When GeSiN2O (Cm) (+3% uniaxial strain along [010]) is calculated with PBE, the longest distance from O to its first shell of neighbours is 1.786 Å and the mean transverse strain is -0.727 %.
We ran LDA on monoclinic Cd2Mn3O8 (C2/m, no. 12) (-3% biaxial strain in the (010) plane) and found that its longest distance from O to its first shell of neighbours is 1.971 Å and its strain normal to the (010) plane is 2.615 %.
We ran PBEsol on LaLuO3 (P21/m) (+1.2% biaxial strain in the (100) plane) and found that its longest distance from O to its first shell of neighbours is 2.609 Å and its strain normal to the (100) plane is -1.329 %.
We ran LDA on PbGeO3 (Cm) (+2% uniaxial strain along [100]) and found that its longest distance from O to its first shell of neighbours is 2.160 Å and its mean transverse strain is -0.162 %.
When monoclinic ScTaO4 (P21, no. 4) (-0.5% uniaxial strain along [100]) is calculated with PBE, the longest distance from O to its first shell of neighbours is 2.242 Å and the mean transverse strain is 0.134 %.
We ran r2SCAN on monoclinic In3Cu5O4 (C2, no. 5) (+1% biaxial strain in the (001) plane) and found that its longest distance from O to its first shell of neighbours is 1.880 Å and its strain normal to the (001) plane is -1.493 %.
We ran r2SCAN on orthorhombic CuBiO2 (Immm, no. 71) (-0.75% biaxial strain in the (010) plane) and found that its longest distance from O to its first shell of neighbours is 1.817 Å and its strain normal to the (010) plane is 0.397 %.
When orthorhombic MgScYO4 (Aem2, no. 39) is calculated with PBE, the longest distance from O to its first shell of neighbours is 2.232 Å.
We ran PBEsol on beta′-MoO3 (P21/c, no. 14) (+1% biaxial strain in the (001) plane) and found that its longest distance from O to its first shell of neighbours is 1.916 Å and its strain normal to the (001) plane is -0.141 %.
We ran r2SCAN on monoclinic Ga3AsP2O12 (C2, no. 5) (-1.6% biaxial strain in the (001) plane) and found that its longest distance from O to its first shell of neighbours is 1.842 Å and its strain normal to the (001) plane is 0.814 %.
We ran PBE on orthorhombic ordered Hf0.75Zr0.25O2 (Amm2, no. 38) (+0.75% biaxial strain in the (001) plane) and found that its longest distance from O to its first shell of neighbours is 2.086 Å and its strain normal to the (001) plane is -0.292 %.
When YScO3 (Pnma) (+1.5% biaxial strain in the (001) plane) is calculated with PBE, the longest distance from O to its first shell of neighbours is 2.538 Å and the strain normal to the (001) plane is -1.166 %.
When sinoite (Si2N2O) (at 4 GPa) is calculated with PBEsol, the longest distance from O to its first shell of neighbours is 1.628 Å and the change in volume is -3.373 %.
When orthorhombic ordered Pb2Hf0.5Zr0.5SnO6 (Amm2, no. 38) (+0.5% biaxial strain in the (100) plane) is calculated with PBEsol, the longest distance from O to its first shell of neighbours is 2.226 Å and the strain normal to the (100) plane is -0.310 %.
When orthorhombic NbTi3O8 (C222, no. 21) (+1% biaxial strain in the (001) plane) is calculated with PBE, the longest distance from O to its first shell of neighbours is 2.028 Å and the strain normal to the (001) plane is -1.130 %.
When triclinic ordered In4Ge0.5Si0.5O8 (P-1, no. 2) (at 6 GPa) is calculated with PBEsol, the longest distance from O to its first shell of neighbours is 2.286 Å and the change in volume is -6.211 %.
When orthorhombic Pb2ZrSnO6 (Amm2, no. 38) is calculated with r2SCAN, the longest distance from O to its first shell of neighbours is 2.173 Å.
When orthorhombic Sr3NbRu2O9 (Cmmm, no. 65) (-1% biaxial strain in the (001) plane) is calculated with PBE, the longest distance from O to its first shell of neighbours is 2.014 Å and the strain normal to the (001) plane is 0.612 %.
When orthorhombic Pb4Zr2Sb2O13 (Imm2, no. 44) (-1.2% uniaxial strain along [100]) is calculated with r2SCAN, the longest distance from O to its first shell of neighbours is 2.324 Å and the mean transverse strain is 0.342 %.
When orthorhombic SnO (Cmc21, no. 36) (at 4 GPa) is calculated with rev-vdW-DF2, the longest distance from O to its first shell of neighbours is 2.412 Å and the change in volume is -10.80 %.
When monoclinic RuO4 (C2/c, no. 15) (+1.6% uniaxial strain along [001]) is calculated with r2SCAN+D3(BJ), the longest distance from O to its first shell of neighbours is 1.689 Å and the mean transverse strain is -0.369 %.
We ran PBEsol on monoclinic ZrO2 (P21/c) (-1.5% biaxial strain in the (001) plane) and found that its longest distance from O to its first shell of neighbours is 2.251 Å and its strain normal to the (001) plane is 1.581 %.
We ran PBE on orthorhombic Li2PdO2 (Immm, no. 71) and found that its longest distance from O to its first shell of neighbours is 2.059 Å.
We ran PBE on orthorhombic LiFeNbO4 (Imma, no. 74) and found that its longest distance from O to its first shell of neighbours is 2.211 Å.